r²SCAN predicts that Sc$_2$Mn$_4$Al$_3$C$_3$ (space group C2/c) has a plasma frequency of 1.65 eV, a root-mean-square Fermi velocity of 1.97 ×10⁵ m/s, a ρ·λ of 38.5 ×10⁻¹⁶ Ω m², a minimum unscreened plasma frequency of 0.84 eV, a largest principal value of ω$_p$ of 2.12 eV and a figure of merit ρλ along the optimal transport axis of 25.8 ×10⁻¹⁶ Ω m².

r²SCAN gives Hf$_3$MoAl$_8$ (space group R3m) a plasma frequency of 3.17 eV, a root-mean-square Fermi velocity of 4.16 ×10⁵ m/s, a ρ·λ of 21.8 ×10⁻¹⁶ Ω m², a minimum unscreened plasma frequency of 3.09 eV, a largest principal value of ω$_p$ of 3.33 eV and a figure of merit ρλ along the optimal transport axis of 20.6 ×10⁻¹⁶ Ω m².

r²SCAN gives CaPd$_4$As$_2$ (space group Cmmm) a plasma frequency of 4.12 eV, a root-mean-square Fermi velocity of 5.49 ×10⁵ m/s, a ρ·λ of 17.0 ×10⁻¹⁶ Ω m², a minimum unscreened plasma frequency of 4.02 eV, a largest principal value of ω$_p$ of 4.18 eV and a figure of merit ρλ along the optimal transport axis of 15.3 ×10⁻¹⁶ Ω m².

r²SCAN gives In$_8$Sn$_3$ (space group C2/m) a plasma frequency of 8.33 eV, a root-mean-square Fermi velocity of 12.8 ×10⁵ m/s, a ρ·λ of 9.60 ×10⁻¹⁶ Ω m², a minimum unscreened plasma frequency of 8.13 eV, a largest principal value of ω$_p$ of 8.50 eV and a figure of merit ρλ along the optimal transport axis of 9.26 ×10⁻¹⁶ Ω m².

r²SCAN gives ScCoSb (space group P$\bar{6}$2m) a plasma frequency of 1.34 eV, a root-mean-square Fermi velocity of 2.71 ×10⁵ m/s, a ρ·λ of 77.0 ×10⁻¹⁶ Ω m², a minimum unscreened plasma frequency of 1.22 eV, a largest principal value of ω$_p$ of 1.55 eV and a figure of merit ρλ along the optimal transport axis of 60.6 ×10⁻¹⁶ Ω m².

r²SCAN predicts that Sc$_2$HfZr$_6$ (space group C2/m) has a plasma frequency of 2.88 eV, a root-mean-square Fermi velocity of 2.64 ×10⁵ m/s, a ρ·λ of 17.7 ×10⁻¹⁶ Ω m², a minimum unscreened plasma frequency of 2.34 eV, a largest principal value of ω$_p$ of 3.40 eV and a figure of merit ρλ along the optimal transport axis of 13.2 ×10⁻¹⁶ Ω m².

r²SCAN gives Ba$_4$Al$_3$Si$_5$ (space group P$\bar{6}$m2) a plasma frequency of 3.48 eV, a root-mean-square Fermi velocity of 5.43 ×10⁵ m/s, a ρ·λ of 22.6 ×10⁻¹⁶ Ω m², a minimum unscreened plasma frequency of 1.64 eV, a largest principal value of ω$_p$ of 4.10 eV and a figure of merit ρλ along the optimal transport axis of 16.5 ×10⁻¹⁶ Ω m².

r²SCAN gives Zr3CoAl3Ge2 (space group P-62m) a plasma frequency of 2.81 eV, a root-mean-square Fermi velocity of 3.64 ×10⁵ m/s, a ρ·λ of 24.0 ×10⁻¹⁶ Ω m², a minimum unscreened plasma frequency of 2.75 eV, a largest principal value of ω$_p$ of 2.84 eV and a figure of merit ρλ along the optimal transport axis of 23.9 ×10⁻¹⁶ Ω m².

r2SCAN+rVV10 gives La$_4$InTe$_2$Se (space group P2/m) a plasma frequency of 2.70 eV, a root-mean-square Fermi velocity of 4.11 ×10⁵ m/s, a ρ·λ of 29.9 ×10⁻¹⁶ Ω m², a minimum unscreened plasma frequency of 2.50 eV, a largest principal value of ω$_p$ of 3.08 eV and a figure of merit ρλ along the optimal transport axis of 25.6 ×10⁻¹⁶ Ω m².

r²SCAN gives YSc$_2$GaC (space group P4/mmm) a plasma frequency of 0.69 eV, a root-mean-square Fermi velocity of 2.07 ×10⁵ m/s, a ρ·λ of 234 ×10⁻¹⁶ Ω m², a minimum unscreened plasma frequency of 0.49 eV, a largest principal value of ω$_p$ of 0.77 eV and a figure of merit ρλ along the optimal transport axis of 188 ×10⁻¹⁶ Ω m².

r²SCAN predicts that La$_4$AgZn$_3$ (space group P4/mmm) has a plasma frequency of 3.59 eV, a root-mean-square Fermi velocity of 3.97 ×10⁵ m/s, a ρ·λ of 18.1 ×10⁻¹⁶ Ω m², a minimum unscreened plasma frequency of 2.45 eV, a largest principal value of ω$_p$ of 4.04 eV and a figure of merit ρλ along the optimal transport axis of 15.0 ×10⁻¹⁶ Ω m².

r²SCAN gives In$_8$Ga$_5$Sn (space group I$\bar{4}$) a plasma frequency of 5.92 eV, a root-mean-square Fermi velocity of 8.69 ×10⁵ m/s, a ρ·λ of 13.3 ×10⁻¹⁶ Ω m², a minimum unscreened plasma frequency of 5.83 eV, a largest principal value of ω$_p$ of 6.10 eV and a figure of merit ρλ along the optimal transport axis of 12.7 ×10⁻¹⁶ Ω m².